Simulation summary

| formula | functional | remark | thermochemical threshold energy at 0 K [eV] |
|---|---|---|---|
| gas-phase dissociative electron attachment e⁻ + InMe2(SH) → InMe2 + SH⁻ | PBE0-D3(BJ)//ωB97X-D3(BJ) | not checked against measurements | 1.17 |